Simulation summary

Calculations on monoclinic GaSc2BiN4 [C2/m] with PBEsol yield a theoretical density of 7.213 g/cc, an avg. NN distance r_NN of 2.195 angstrom, a cell length a of 10.79 angstrom, a b-axis lattice constant of 3.200 angstrom, a lattice parameter c of 5.732 angstrom and a lattice parameter β (conventional cell) of 98.78 deg.